| crystal | symmetry | theory | result |
|---|---|---|---|
| Au3Al | Pmmn, No. 59 | DFT (r2SCAN) | interband ε2 (0.5 eV) 25; interband ε2 (0.75 eV) 35; interband ε2 (1 eV) 36; interband ε2 (1.25 eV) 26; interband ε2 (1.5 eV) 14; interband ε2 (2 eV) 6.4 |
| Sr2Au3In4Bi | P-4m2, No. 115 | DFT (r2SCAN) | interband ε2 (3 eV) 12; interband ε2 (5 eV) 4.8 |
| NiPdB | P21/m | DFT (r2SCAN) | interband ε2 (0.5 eV) 49; interband ε2 (0.75 eV) 34; interband ε2 (1 eV) 33; interband ε2 (1.25 eV) 26; interband ε2 (1.5 eV) 23; interband ε2 (2 eV) 19 |
| Ca2Pt4InGe3 | P-4m2, No. 115 | DFT (r2SCAN) | interband ε2 (3 eV) 5.9; interband ε2 (5 eV) 6.5 |
| Sr2Ag12Ga5 | R-3m, No. 166 | DFT (r2SCAN) | interband ε2 (3 eV) 6.5; interband ε2 (5 eV) 4.3 |
| Ti2NiIr | Fmmm, No. 69 | DFT (r2SCAN) | interband ε2 (3 eV) 25; interband ε2 (5 eV) 13 |
| Sr2NiAs3 | Fmmm, No. 69 | DFT (r2SCAN) | interband ε2 (3 eV) 6.3; interband ε2 (5 eV) 6.0 |
| YPt6Cu6 | Immm, No. 71 | DFT (r2SCAN) | interband ε2 (0.5 eV) 94; interband ε2 (0.75 eV) 50; interband ε2 (1 eV) 53; interband ε2 (1.25 eV) 37; interband ε2 (1.5 eV) 28; interband ε2 (2 eV) 22 |
| TiMoFe4 | F-43m, No. 216 | DFT (r2SCAN) | interband ε2 (3 eV) 19; interband ε2 (5 eV) 8.4 |
| Li3Pd2Sn | Fddd | DFT (r2SCAN) | interband ε2 (0.5 eV) 48; interband ε2 (0.75 eV) 34; interband ε2 (1 eV) 29; interband ε2 (1.25 eV) 20; interband ε2 (1.5 eV) 13; interband ε2 (2 eV) 13 |
| EuCuIn4 | Cmcm, No. 63 | DFT (r2SCAN) | interband ε2 (3 eV) 12; interband ε2 (5 eV) 4.4 |
| SrGa4Sn2 | C2/c | DFT (r2SCAN) | interband ε2 (3 eV) 18; interband ε2 (5 eV) 4.3 |
| La2MgAlN | P4/mmm, No. 123 | DFT (r2SCAN) | interband ε2 (3 eV) 9.5; interband ε2 (5 eV) 6.7 |
| SrAuSn2 | P21/m, No. 11 | DFT (r2SCAN) | interband ε2 (0.5 eV) 46; interband ε2 (0.75 eV) 33; interband ε2 (1 eV) 22; interband ε2 (1.25 eV) 17; interband ε2 (1.5 eV) 14; interband ε2 (2 eV) 15 |
| AuGaGe | P63mc, No. 186 | DFT (r2SCAN) | interband ε2 (0.5 eV) 39; interband ε2 (0.75 eV) 37; interband ε2 (1 eV) 26; interband ε2 (1.25 eV) 21; interband ε2 (1.5 eV) 15; interband ε2 (2 eV) 16 |
| ScAu | Pm-3m, No. 221 | DFT (r2SCAN) | interband ε2 (0.5 eV) 61; interband ε2 (0.75 eV) 23; interband ε2 (1 eV) 8.5; interband ε2 (1.25 eV) 5.2; interband ε2 (1.5 eV) 5.5; interband ε2 (2 eV) 4.9 |
| La2Zn4GaAl3 | P-4m2, No. 115 | DFT (r2SCAN) | interband ε2 (0.5 eV) 33; interband ε2 (0.75 eV) 26; interband ε2 (1 eV) 29; interband ε2 (1.25 eV) 27; interband ε2 (1.5 eV) 24; interband ε2 (2 eV) 27 |
| Nb6MoPt | Pm-3, No. 200 | DFT (r2SCAN) | interband ε2 (3 eV) 18; interband ε2 (5 eV) 13 |
| Sc6CS5 | C2/m, No. 12 | DFT (r2SCAN) | interband ε2 (3 eV) 4.1; interband ε2 (5 eV) 8.3 |
| BaZn4 | I4/mmm, No. 139 | DFT (r2SCAN) | interband ε2 (0.5 eV) 47; interband ε2 (0.75 eV) 32; interband ε2 (1 eV) 38; interband ε2 (1.25 eV) 32; interband ε2 (1.5 eV) 25; interband ε2 (2 eV) 18 |
| NiPSe | P213, No. 198 | DFT (r2SCAN) | interband ε2 (3 eV) 24; interband ε2 (5 eV) 7.3 |
| NiPdAuIn | F-43m, No. 216 | DFT (r2SCAN) | interband ε2 (0.5 eV) 33; interband ε2 (0.75 eV) 11; interband ε2 (1 eV) 16; interband ε2 (1.25 eV) 15; interband ε2 (1.5 eV) 13; interband ε2 (2 eV) 16 |
| TiNbAl2 | P4/mmm, No. 123 | DFT (r2SCAN) | interband ε2 (0.5 eV) 46; interband ε2 (0.75 eV) 47; interband ε2 (1 eV) 33; interband ε2 (1.25 eV) 27; interband ε2 (1.5 eV) 22; interband ε2 (2 eV) 15 |
| Sr2Au3ZnSb4 | P-4m2, No. 115 | r²SCAN+rVV10 | interband ε2 (0.5 eV) 30; interband ε2 (0.75 eV) 19; interband ε2 (1 eV) 12; interband ε2 (1.25 eV) 8.7; interband ε2 (1.5 eV) 12; interband ε2 (2 eV) 18 |
| SrPtGa | Pnma | DFT (r2SCAN) | interband ε2 (0.5 eV) 64; interband ε2 (0.75 eV) 41; interband ε2 (1 eV) 30; interband ε2 (1.25 eV) 18; interband ε2 (1.5 eV) 13; interband ε2 (2 eV) 14 |
| Au2MnAl | P4/mmm, No. 123 | DFT (r2SCAN) | interband ε2 (3 eV) 12; interband ε2 (5 eV) 5.2 |
| La2YP2 | P4/mbm | r²SCAN+rVV10 | interband ε2 (3 eV) 13; interband ε2 (5 eV) 8.2 |
| TiSnBi | Fddd, No. 70 | DFT (r2SCAN) | interband ε2 (3 eV) 23; interband ε2 (5 eV) 10 |
| Y3Al3Sn2 | Cmcm, No. 63 | DFT (r2SCAN) | interband ε2 (3 eV) 18; interband ε2 (5 eV) 8.6 |
| ScTiAs2 | R-3m, No. 166 | DFT (r2SCAN) | interband ε2 (3 eV) 14; interband ε2 (5 eV) 8.7 |
| WMo | Cm, No. 8 | DFT (r2SCAN) | interband ε2 (0.5 eV) 21; interband ε2 (0.75 eV) 24; interband ε2 (1 eV) 21; interband ε2 (1.25 eV) 18; interband ε2 (1.5 eV) 20; interband ε2 (2 eV) 28 |
| Ni4Ge3Si | Pm, No. 6 | DFT (r2SCAN) | interband ε2 (3 eV) 14; interband ε2 (5 eV) 13 |